First-principles data

crystal	space group	method	remark	formation energy per atom [eV/atom]
Zn4SbPN6	Cm, no. 8	rev-vdW-DF2	doubtful: it includes the strain energy of another functional's geometry	-0.17
MnFe5Al6	Cmmm, no. 65	GGA-PBEsol	-	-0.33
LaY3Lu4O12	Pm, no. 6	WC	doubtful: it includes the strain energy of another functional's geometry	-3.66
LaRhPdSbAs	P4/nmm	SevenNet-0 (machine-learned potential)	-	-0.97